Relaxed structures from a DFT study of Zr substituting for Hf at the (011) twin boundary in monoclinic HfO2

They can include metastable forms and reference structures, such as a clean host or a free molecule. Learned potentials proposed many of the starting structures, and made any amorphous part.

A slab (Hf107O216Zr), relaxed in r2SCAN:
324
Lattice="9.3556 -7.3571 0 5.9847 7.3571 0 0 0 45.45" pbc="T T F"
O 8.651 -2.872 6.499
O 4.409 4.486 6.499
O 9.523 4.486 6.499
O 2.802 0.828 7.241
O 7.915 0.828 7.241
O 13.028 0.828 7.242
Hf 7.843 -4.558 7.366
Hf 3.601 2.799 7.366
Hf 8.714 2.799 7.366
Hf 2.953 -1.283 7.547
Hf 8.066 -1.283 7.547
Hf 13.179 -1.283 7.547
O 9.576 -5.299 7.78
O 6.588 -2.645 7.782
O 11.702 -2.645 7.782
O 5.334 2.058 7.78
O 10.448 2.058 7.78
O 7.46 4.713 7.782
O 4.222 -1.621 9.034
O 9.335 -1.621 9.034
O 5.093 5.737 9.034
O 7.12 -4.6 9.281
Hf 1.252 1.353 9.307
Hf 6.366 1.353 9.307
Hf 11.479 1.353 9.307
O 2.878 2.756 9.281
O 7.992 2.757 9.281
O 1.884 -0.648 9.399
O 6.998 -0.648 9.399
O 12.111 -0.649 9.399
Hf 5.916 -2.647 9.682
Hf 11.029 -2.647 9.682
Hf 6.787 4.711 9.682
O 8.927 -6.563 10.344
O 9.893 -4.209 10.252
O 4.685 0.794 10.344
O 9.798 0.794 10.344
O 5.651 3.148 10.252
O 10.765 3.148 10.252
Hf 3.463 -0.745 10.883
Hf 8.577 -0.745 10.883
Hf 13.69 -0.745 10.883
O 7.506 -2.714 11.124
O 12.62 -2.714 11.124
O 8.378 4.643 11.124
Hf 8.167 -4.758 11.226
Hf 3.925 2.599 11.226
Hf 9.038 2.599 11.226
O 2.365 1.126 11.324
O 7.478 1.126 11.324
O 12.591 1.126 11.324
O 5.158 -1.744 11.474
O 10.272 -1.744 11.474
O 6.03 5.613 11.474
O 9.365 -5.251 12.783
O 5.123 2.106 12.783
O 10.236 2.106 12.783
O 2.832 -0.809 12.924
O 7.946 -0.809 12.924
O 13.059 -0.809 12.924
Hf 6.373 -2.263 13.032
Hf 11.486 -2.263 13.032
Hf 7.244 5.094 13.032
O 7.032 -4.3 13.114
O 2.79 3.057 13.114
O 7.904 3.057 13.114
Hf 1.698 1.088 13.349
Hf 6.811 1.088 13.349
Hf 11.925 1.088 13.349
O 5.608 -0.465 13.849
O 10.722 -0.465 13.849
O 6.479 6.892 13.849
O 4.713 -2.834 14.121
O 9.826 -2.834 14.121
O 5.584 4.523 14.121
Hf 8.608 -4.388 14.586
Hf 4.365 2.969 14.586
Hf 9.479 2.969 14.586
O 3.264 1.014 14.814
O 8.377 1.015 14.814
O 13.491 1.014 14.814
Hf 3.93 -1.004 14.906
Hf 9.043 -1.004 14.906
Hf 14.157 -1.004 14.906
O 7.467 -2.462 14.992
O 12.58 -2.462 14.992
O 8.338 4.896 14.992
O 10.25 -5.483 15.169
O 6.008 1.875 15.169
O 11.121 1.875 15.169
O 5.151 -1.331 16.5
O 10.265 -1.331 16.5
O 6.023 6.026 16.5
O 7.976 -4.422 16.594
O 3.733 2.935 16.594
O 8.847 2.935 16.594
Hf 2.172 1.489 16.7
Hf 7.286 1.489 16.7
Hf 12.399 1.489 16.7
O 2.793 -0.567 16.801
O 7.906 -0.567 16.801
O 13.02 -0.567 16.801
Hf 6.805 -2.462 17.011
Hf 11.918 -2.462 17.011
Hf 7.676 4.895 17.011
O 5.597 -4.03 17.394
O 10.71 -4.03 17.394
O 6.468 3.327 17.394
O 10.059 -6.415 18.118
O 5.817 0.942 18.118
O 10.931 0.942 18.118
Hf 4.322 -0.641 18.361
Hf 9.436 -0.641 18.361
Hf 14.549 -0.641 18.361
O 8.35 -2.618 18.47
O 3.336 1.264 18.523
O 8.45 1.264 18.523
O 13.563 1.264 18.523
O 4.108 4.739 18.47
O 9.221 4.739 18.47
Hf 9.126 -4.585 18.605
Hf 4.884 2.772 18.605
Hf 9.997 2.772 18.605
O 5.958 -1.698 18.881
O 11.072 -1.698 18.881
O 6.83 5.659 18.881
O 5.398 -4.215 20.138
O 10.511 -4.215 20.138
O 6.269 3.142 20.138
O 7.896 -4.436 20.349
O 3.193 -0.721 20.26
O 8.307 -0.721 20.26
O 13.42 -0.721 20.26
Hf 2.189 1.277 20.292
Hf 7.303 1.277 20.292
Hf 12.416 1.277 20.292
O 3.654 2.921 20.349
O 8.767 2.921 20.349
Hf 7.096 -2.515 20.355
Hf 12.209 -2.515 20.355
Hf 7.967 4.842 20.355
O 9.664 -6.516 20.894
O 5.422 0.841 20.894
O 10.535 0.841 20.894
O 5.973 -1.735 21.795
O 11.086 -1.735 21.795
O 6.844 5.622 21.795
Hf 9.046 -4.779 22.146
O 8.35 -2.673 22.133
O 3.056 1.169 22.11
O 8.17 1.169 22.11
O 13.283 1.169 22.11
Hf 4.804 2.578 22.146
Hf 9.917 2.578 22.146
O 4.108 4.684 22.133
O 9.222 4.684 22.133
Hf 4.35 -0.646 22.338
Hf 9.464 -0.646 22.337
Hf 14.577 -0.646 22.338
O 5.659 -4.199 22.999
O 10.773 -4.199 22.999
O 6.531 3.158 22.999
O 9.583 -6.506 23.361
O 5.341 0.851 23.361
O 10.454 0.851 23.361
Hf 6.806 -2.564 23.648
Hf 11.92 -2.564 23.648
Hf 7.678 4.794 23.648
O 2.732 -0.638 23.884
O 7.846 -0.638 23.884
O 12.959 -0.638 23.884
O 7.943 -4.423 24.047
Hf 2.091 1.396 24.033
Hf 7.205 1.396 24.033
Hf 12.318 1.396 24.033
O 3.7 2.934 24.047
O 8.814 2.934 24.047
O 5.032 -1.671 24.156
O 10.146 -1.671 24.155
O 5.904 5.686 24.156
O 10.367 -5.211 25.594
O 6.125 2.146 25.594
O 11.238 2.146 25.594
O 7.437 -2.506 25.679
O 12.551 -2.506 25.679
Hf 3.924 -1.017 25.747
Hf 9.038 -1.017 25.747
Hf 14.151 -1.017 25.747
O 8.309 4.852 25.679
O 3.261 1.021 25.839
O 8.374 1.021 25.839
O 13.488 1.021 25.839
Hf 8.582 -4.371 26.104
Hf 4.34 2.986 26.104
Hf 9.453 2.986 26.104
O 4.618 -2.781 26.704
O 9.732 -2.781 26.704
O 0.546 -0.425 26.672
O 5.66 -0.425 26.672
O 10.773 -0.425 26.672
O 5.49 4.576 26.704
Hf 1.691 1.143 27.342
Hf 6.804 1.143 27.341
Hf 11.918 1.143 27.342
O 7.015 -4.269 27.6
Hf 6.375 -2.226 27.623
Hf 11.488 -2.226 27.623
O 2.773 3.088 27.6
O 7.887 3.089 27.6
Hf 7.246 5.131 27.623
O 2.827 -0.747 27.733
O 7.94 -0.748 27.733
O 13.053 -0.747 27.733
O 9.298 -5.3 27.901
O 5.056 2.057 27.9
O 10.169 2.057 27.9
O 5.213 -1.631 29.196
O 10.327 -1.63 29.196
O 6.085 5.727 29.197
O 2.332 1.18 29.371
O 7.446 1.18 29.371
O 12.559 1.18 29.371
Hf 8.149 -4.688 29.478
O 7.51 -2.647 29.518
O 12.624 -2.647 29.518
Hf 3.907 2.669 29.477
Hf 9.02 2.669 29.478
O 8.381 4.71 29.518
Hf 3.474 -0.71 29.775
Hf 8.587 -0.71 29.774
Hf 13.7 -0.71 29.775
O 8.878 -6.491 30.371
O 9.888 -4.122 30.403
O 4.637 0.866 30.37
O 9.749 0.866 30.371
O 5.647 3.235 30.401
O 10.76 3.235 30.401
Hf 5.935 -2.547 30.997
Hf 11.049 -2.547 30.997
Hf 6.806 4.811 30.998
O 1.896 -0.611 31.263
O 7.009 -0.612 31.262
O 12.123 -0.611 31.262
Hf 1.262 1.431 31.298
Hf 6.377 1.431 31.297
Hf 11.489 1.431 31.298
O 7.074 -4.437 31.418
O 2.832 2.92 31.417
O 7.946 2.921 31.418
O 4.201 -1.615 31.569
O 9.315 -1.615 31.569
O 5.073 5.742 31.57
O 9.437 -5.357 32.876
O 5.199 2.003 32.873
O 10.31 2.003 32.876
O 6.578 -2.52 33.04
O 11.692 -2.518 33.038
O 7.449 4.838 33.041
Hf 3.029 -1.036 33.159
Hf 8.143 -1.038 33.157
Hf 13.256 -1.036 33.16
O 2.395 1.011 33.18
O 7.511 1.01 33.178
O 12.621 1.01 33.179
Hf 7.719 -4.407 33.466
Hf 3.478 2.951 33.463
Hf 8.591 2.952 33.467
O 3.777 -2.838 34.036
O 8.89 -2.839 34.035
O 4.648 4.518 34.038
O 4.77 -0.473 34.074
O 9.882 -0.473 34.074
O 5.64 6.884 34.077
Hf 10.172 -6.267 34.634
Hf 5.935 1.087 34.63
Hf 11.043 1.089 34.632
O 6.133 -4.307 34.938
O 11.244 -4.304 34.93
O 7.005 3.051 34.939
Hf 5.533 -2.254 34.965
Hf 10.644 -2.252 34.967
Hf 6.405 5.104 34.967
O 1.961 -0.765 35.102
O 7.075 -0.766 35.101
O 12.187 -0.767 35.102
O 8.431 -5.334 35.269
O 4.196 2.022 35.264
O 9.303 2.025 35.27
O 4.338 -1.731 36.547
O 9.448 -1.731 36.547
O 5.207 5.621 36.55
O 1.418 1.141 36.687
O 6.535 1.146 36.682
O 11.649 1.145 36.681
Hf 7.239 -4.694 36.841
O 6.664 -2.679 36.848
Zr 3.005 2.667 36.842
Hf 8.111 2.663 36.843
O 7.536 4.679 36.85
O 11.77 -2.67 36.857
Hf 2.64 -0.842 37.337
Hf 7.752 -0.843 37.333
Hf 12.866 -0.842 37.34
O 8.934 -4.164 37.745
O 8.789 0.878 37.84
O 13.899 0.881 37.847
O 4.693 3.192 37.774
O 9.803 3.192 37.756
O 3.683 0.87 37.852
Hf 5.056 -2.56 38.3
Hf 10.165 -2.559 38.306
Hf 5.934 4.804 38.305
Hf 9.806 -5.978 38.371
Hf 5.573 1.373 38.37
Hf 10.68 1.377 38.365
O 0.949 -0.617 38.618
O 6.064 -0.618 38.616
O 11.175 -0.614 38.618
O 6.027 -4.469 38.767
O 11.121 -4.466 38.797
O 6.905 2.888 38.767
O 3.43 -1.724 38.945
O 8.54 -1.721 38.946
O 13.661 -1.718 38.948
